| compound | symmetry | system | theory | remark | result |
|---|---|---|---|---|---|
| ZnInGaO4 | R3m | Si on O's site, ordered model, (1 Zn + 3 In)-coordinated O site, charge +4, Si relaxed off the site, like an interstitial beside a vacancy | PBEsol | its small supercell probably lowers the symmetry | interatomic distance between Si and the closest of the zinc atoms neighboring it or its unrelaxed position 5.06 Å |
| N on O's site near the interface of amorphous HfO2 on amorphous InGa3Zn2O8 | - | 2.3 Å into the amorphous InGa3Zn2O8 from interface 1, at a site bonded to 2 Ga + 1 In | HISS | one site in one model; includes a wider rearrangement of the stack; not converged with the cell's size; the same calculation in HSE06 missed its lab check | (+1/0) charge transition level above the a-InGa$_{3}$Zn$_{2}$O$_{8}$ VBM 2.67 eV |
| amorphous InGaO_x (In/Ga = 1/2) | - | O atom (bonded to 3 Ga; 3.90 Å from the defect) at an O vacancy with two H 3.5 and 4.1 Å away (charge 0; as two H on metals; the missing O was bonded to 1 In and 2 Ga; the metals nearest to the vacant site are Ga at 2.0 Å, In at 2.0 Å, Ga at 2.3 Å, In at 3.0 Å and In at 3.5 Å) | HSE06 on r2SCAN geometries | such values missed their lab check; a learned potential made the glass | ¹⁷O NMR quadrupolar coupling parameter C_Q 6.78 MHz |
| amorphous GaZnO_x (Ga/Zn = 5/1) | - | Ga atom (with a share of the trapped electrons; neighbours O at 1.88, 1.91 and 1.96 Å; nearest metal Zn at 2.36 Å; 3.47 Å from the defect) at interstitial H (charge -1; as a hydroxyl; nearest metals Zn at 2.2 Å, Ga at 2.6 Å, Ga at 2.7 Å, Ga at 2.8 Å and Ga at 2.9 Å) | r2SCAN ΔSCF | not checked against measurements; a learned potential made the glass; metals trap two of the electrons; includes a lasting rearrangement of the glass; without the cell's charged background, about 0.2 eV higher per unit of positive charge | Ga 2p core-level binding energy shift relative to the Ga average in the defect-free film -0.54 eV |
| amorphous multicomponent oxide with In, Ga and Zn cations in a mole ratio of 3:1:1 | - | O atom (bonded to 4 In at 2.05 to 2.53 Å), defect-free, quenched sample 7 | r2SCAN | such values missed their lab check; a learned potential made the glass | ¹⁷O NMR quadrupolar coupling parameter C_Q -2.41 MHz; asymmetry parameter of the nuclear quadrupole interaction 0.38 |
| monoclinic ZrO2 | P21/c | interstitial C, net spin 1 μB at charge +3 and 0 μB at charge +2, in a metastable form at charge +3 | HISS | one charge is never the lowest (negative U) | mass-weighted displacement ΔQ between charge states +3 and +2 2.36 amu^½ Å; maximum atomic displacement between charge states +3 and +2 0.21 Å |
| N at the coincidence interface of Cu(111) with N-terminated wurtzite AlN(000-1) | - | one solute atom per 0.72 nm², matched at 13:9 surface cells, rotated by 13.9°, AlN strained by -2.2% and -2.2% | PBEsol | the same calculation in r2SCAN missed its lab check; an idealized interface, with no sites tried inside the AlN; the cell's two interfaces act on each other across the thin layer; the fracture surfaces are metastable; the conductor would break within itself first; includes a transfer of charge that parted faces wouldn't have | Rice-Wang strengthening energy per solute atom (positive = strengthening, negative = embrittling), solute remaining on the AlN surface -2.17 eV |
| amorphous In-Ga-Zn oxide (In:Ga:Zn = 1:1:4) | - | O atom (of a hydroxyl; neighbours Zn at 1.93 Å (which has 4 O), In at 2.22 Å (7 O); H at 0.965 Å; 0.97 Å from the defect) at interstitial H (charge -1; as a hydroxyl; nearest metals Zn at 2.5 Å, In at 2.6 Å, Zn at 2.9 Å, In at 2.9 Å and Zn at 3.4 Å) | HSE06 on r2SCAN geometries | such values missed their lab check; a learned potential made the glass; metals trap two of the electrons, and in HSE06 such forms are almost never as stable as charge +1; includes a lasting rearrangement of the glass; the sign means little, as η is near 1 | ¹⁷O NMR quadrupolar coupling parameter C_Q -7.30 MHz; asymmetry parameter of the nuclear quadrupole interaction 0.98 |